Simulation summary

compound, space group, system, method, remark, result
In3Ga2AlAs3N3, P3m1, -, PET-MAD-S 1.6 (machine-learned potential), -, polycrystalline shear modulus in the Voigt-Reuss-Hill approximation 37.36 GPa; Young's modulus E in the Hill approximation 98.29 GPa; stiffness matrix element C11 135.0 GPa; stiffness matrix element C12 61.91 GPa; stiffness matrix element C13 55.51 GPa; stiffness matrix element C33 190.1 GPa
CrTaO4 (chromium(III) tantalate), Cmmm, -, PET-OMat-S (machine-learned potential), -, cell volume per atom 11.3 Å^3/atom
ordered Mg0.5Cd0.5S (11-20) surface, P3m1, 4.1-Å-thick slab, GGA-PBE, -, γ_surf 0.36 J/m^2
EuMnCoAs2 (100) surface, I-4m2, 3.9-Å-thick slab, GGA-PBEsol, doubtful, computed band-gap energy 0.00 eV
GeSiN2O, P21, -, GGA-PBEsol, -, cell length a 5.372 angstrom; b 4.987 angstrom; c-axis length 5.390 angstrom
ZrAs, Fm-3m, "neutral As vacancy, 32-atom cell", GGA-PBE, -, mean outward displacement of first-shell atoms from the defect site 0.115 angstrom; max. displacement of host atoms 0.115 angstrom
ordered Cd0.5Hg0.5Te (11-20) surface, P3m1, 6.9-Å-thick slab, DFT-LDA, -, ionisation energy 5.50 eV
FePdNi2, P4/mmm, "neutral Ni-on-Pd antisite (Ni_{Pd}), pure-element reservoirs, 32-atom supercell", r²SCAN, -, formation energy E_f 0.06 eV
ordered TiSi0.5Ge1.5, C2, -, GGA-PBE, -, E_f -0.44 eV per atom
TiMoC2, R-3m, "B replacing C (B_{C}), site fraction 1/14", PET-OMat-S (machine-learned potential), -, ΔE_sub 0.08 eV
PdNiGe2 (100) surface, Pmn21, 5.3-Å-thick slab, DFT-LDA, -, DOS within ~0.2 eV of E_F 0.437 states/eV per atom
Zn2Te3O8 (001) surface, C2/c, 17.3-Å-thick slab, GGA-PBEsol, -, ionisation energy 5.86 eV
TiGe2O6 (001) surface, C2, 17.3-Å-thick slab, DFT-LDA, -, electron affinity χ 4.79 eV
ScTaB2 (100) surface, Pmn21, 4.7-Å-thick slab, GGA-PBE, -, DOS within ~0.2 eV of E_F 0.538 states/eV per atom
Co3Ge2, P-6m2, -, SevenNet-l3i5 (machine-learned potential), -, cell volume per atom 13.0 Å^3/atom
GaVC2 (11-20) surface, P3m1, 5.1-Å-thick slab, GGA-PBEsol, -, mean NN distance 1.876 angstrom; vertical distance between the film's topmost and bottommost nuclei 3.958 angstrom; shortest interatomic distance 1.519 angstrom